splitting of C<sub>2</sub>H<sub>2</sub>* into 2 CH* on the silicon-terminated (210) plane of HfSi (b the shortest axis, a the longest)
functional: harmonic transition-state theory on optB88-vdW//rev-vdW-DF2
remark: the same calculation in rev-vdW-DF2 missed its lab check on barriers
log10 of the rate constant of the forward reaction in s⁻¹ at 200 °C: 1.1
log10 of the rate constant of the forward reaction in s⁻¹ at 300 °C: 3.3
log10 of the rate constant of the forward reaction in s⁻¹ at 400 °C: 4.8
common logarithm of the rate constant of the back reaction in s⁻¹ per site, at 300 °C and unit coverages: 1.5
log10 of the reactive sticking probability at 300 °C: 0.0

Cl transfer to the surface (SiHCl<sub>3</sub>* → SiHCl<sub>2</sub>* + Cl*) on the Si-terminated TaSi<sub>2</sub>(10-12) slab with a preadsorbed I layer of 6.5 atoms nm⁻², cell cross-section 1.53 nm^2
functional: harmonic transition-state theory on optB88-vdW//rev-vdW-DF2
remark: the same calculation in rev-vdW-DF2 missed its lab check on clean surfaces' barriers; the surface itself rearranges; an adsorbed state may be short-lived; the layer rearranges into a higher form than its reference, and a lower one may exist; the search may have missed a lower arrangement of the layer
log10 of the rate constant of the forward reaction in s⁻¹ at 200 °C: -19.6
log10 of the rate constant of the forward reaction in s⁻¹ at 300 °C: -14.1
log10 of the rate constant of the forward reaction in s⁻¹ at 400 °C: -10.3

elementary step *SiI<sub>2</sub>N(C(CH<sub>3</sub>)(NCH(CH<sub>3</sub>)<sub>2</sub>))(CH(CH<sub>3</sub>)<sub>2</sub>) → *SiIN(C(CH<sub>3</sub>)(NCH(CH<sub>3</sub>)<sub>2</sub>))(CH(CH<sub>3</sub>)<sub>2</sub>) + *I on the Co/Si termination of CoSi<sub>2</sub>(110)
functional: harmonic transition-state theory on rev-vdW-DF2
remark: this method missed its lab check on barriers; the saddle has no imaginary mode on a rigid slab
log10 of the rate constant of the forward reaction in s⁻¹ at 200 °C: 11.0
log10 of the rate constant of the forward reaction in s⁻¹ at 300 °C: 11.3
log10 of the rate constant of the forward reaction in s⁻¹ at 400 °C: 11.5
common logarithm of the rate constant of the back reaction in s⁻¹ per site, at 300 °C and unit coverages: 8.7

the reaction Al(CH3CH(CH2)CH3)2(iPr-amd)* → Al(CH3CH(CH2)CH3)2* + iPr-amd* on Al-terminated NiAl(100), iPr-amd: N,N'-diisopropylacetamidinate
functional: harmonic transition-state theory on RPBE//rev-vdW-DF2
remark: the reactant is unbound in this method, so this means little
log10 of the rate constant of the forward reaction in s⁻¹ at 200 °C: 13.0
log10 of the rate constant of the forward reaction in s⁻¹ at 300 °C: 13.1
log10 of the rate constant of the forward reaction in s⁻¹ at 400 °C: 13.1

reaction Ru(acac)2(CO)2* + O* → Ru(acac)(CO)2* + CH3C(O)2CHC(CH3)O* on Ru(10-15) precovered with 5.9 O per nm², 1.69 nm² cell, acac: acetylacetonate
functional: harmonic transition-state theory on optB88-vdW//rev-vdW-DF2
remark: the same calculation in rev-vdW-DF2 missed its lab check on clean surfaces' barriers; the layer rearranges into a higher form than its reference, and a lower one may exist; the barrier may be too high, as the path starts above the reactants' lowest state; the saddle has no imaginary mode on a rigid slab; the search may have missed a lower arrangement of the layer; DFT didn't follow the whole path; may be too fast, as any rise to the separated fragments isn't counted
log10 of the forward reaction rate per site in s⁻¹ at unit coverages and 200 °C: -11.2
log10 of the forward reaction rate per site in s⁻¹ at unit coverages and 300 °C: -7.2
log10 of the forward reaction rate per site in s⁻¹ at unit coverages and 400 °C: -4.3

*CHCHCCHO + *O → *CHCHCCO + *OH on Ir(100)
functional: harmonic transition-state theory on RPBE//rev-vdW-DF2
log10 of the forward reaction rate per site in s⁻¹ at unit coverages and 200 °C: 3.1
log10 of the forward reaction rate per site in s⁻¹ at unit coverages and 300 °C: 5.1
log10 of the forward reaction rate per site in s⁻¹ at unit coverages and 400 °C: 6.5
common logarithm of the rate constant of the back reaction in s⁻¹ per site, at 300 °C and unit coverages: 2.1

Al(CH<sub>3</sub>CH(CH<sub>2</sub>)CH<sub>3</sub>)3Cl* + RuCl(CO)<sub>3</sub>* → Al(CH<sub>3</sub>CH(CH<sub>2</sub>)CH<sub>3</sub>)2Cl* + Ru(CH<sub>3</sub>CH(CH<sub>2</sub>)CH<sub>3</sub>)Cl(CO)<sub>3</sub>* on the Al/Ru-terminated RuAl(110) surface
functional: harmonic transition-state theory on optB88-vdW//rev-vdW-DF2
remark: the same calculation in rev-vdW-DF2 missed its lab check on barriers; a much lower path may exist
log10 of the forward reaction rate per site in s⁻¹ at unit coverages and 200 °C: -6.2
log10 of the forward reaction rate per site in s⁻¹ at unit coverages and 300 °C: -2.6
log10 of the forward reaction rate per site in s⁻¹ at unit coverages and 400 °C: -0.1

reaction ZrCp2Cl2* + AlI3* → ZrCp2Cl* + AlClI3* on Al-terminated D023-ZrAl3(110)
functional: harmonic transition-state theory on r2SCAN+rVV10//rev-vdW-DF2
remark: the same calculation in rev-vdW-DF2 missed its lab check on barriers; a lower minimum lies just before the saddle; only an estimate, as no saddle converged; further bonds break past the saddle
log10 of the forward reaction rate per site in s⁻¹ at unit coverages and 200 °C: 6.5
log10 of the forward reaction rate per site in s⁻¹ at unit coverages and 300 °C: 7.7
log10 of the forward reaction rate per site in s⁻¹ at unit coverages and 400 °C: 8.6

reaction NiCp(NO)* → Ni(NO)* + (Cp)* on Si-terminated NiSi2(111) precovered with 5.2 I per nm², cell cross-section 1.15 nm^2
functional: harmonic transition-state theory on optB88-vdW//rev-vdW-DF2
remark: the same calculation in rev-vdW-DF2 missed its lab check on clean surfaces' barriers; an adsorbed state may be short-lived; may be too fast, as any rise to the separated fragments isn't counted
log10 of the rate constant of the forward reaction in s⁻¹ at 200 °C: 5.0
log10 of the rate constant of the forward reaction in s⁻¹ at 300 °C: 6.4
log10 of the rate constant of the forward reaction in s⁻¹ at 400 °C: 7.5

SiH<sub>4</sub>(a) → SiH<sub>3</sub>(a) + H(a) on Si-terminated t-MoSi<sub>2</sub>(112) predosed to a coverage of 9.7 F atoms/nm², cell cross-section 1.24 nm^2
functional: harmonic transition-state theory on rev-vdW-DF2
remark: this method missed its lab check on clean surfaces' barriers; the surface itself rearranges; the barrier may be too high, as the path starts above the reactants' lowest state; the layer rearranges into a higher form than its reference, and a lower one may exist; may include a further rebuilding of the surface
log10 of the rate constant of the forward reaction in s⁻¹ at 200 °C: 0.7
log10 of the rate constant of the forward reaction in s⁻¹ at 300 °C: 2.6
log10 of the rate constant of the forward reaction in s⁻¹ at 400 °C: 4.0
common logarithm of the rate constant of the back reaction in s⁻¹ per site, at 300 °C and unit coverages: 4.8

reaction Ni(cyclo[CCHCHCHCH])(NO)* → Ni(NO)* + cyclo[CCHCHCHCH]* on Ni/Si-terminated NiSi(010) (axes b < a < c)
functional: harmonic transition-state theory on rev-vdW-DF2
remark: this method missed its lab check on barriers; an adsorbate's ring lies on the surface, and has nearly left its metal
log10 of the rate constant of the forward reaction in s⁻¹ at 200 °C: 11.3
log10 of the rate constant of the forward reaction in s⁻¹ at 300 °C: 11.5
log10 of the rate constant of the forward reaction in s⁻¹ at 400 °C: 11.7

reaction SiHCl3* → SiHCl2* + Cl* on Si-terminated MnP-type RhSi(011) (axes b < a < c) precovered with 3.8 CH2CHCH2 per nm², cell cross-section 1.58 nm^2
functional: harmonic transition-state theory on optB88-vdW//rev-vdW-DF2
remark: the same calculation in rev-vdW-DF2 missed its lab check on clean surfaces' barriers; the layer has a lower arrangement that the search missed; the layer rearranges into a higher form than its reference, and a lower one may exist; the saddle is mainly another motion than the bond's breaking; may be too fast, as any rise to the separated fragments isn't counted; further bonds break past the saddle
log10 of the rate constant of the forward reaction in s⁻¹ at 200 °C: 7.5
log10 of the rate constant of the forward reaction in s⁻¹ at 300 °C: 8.2
log10 of the rate constant of the forward reaction in s⁻¹ at 400 °C: 8.8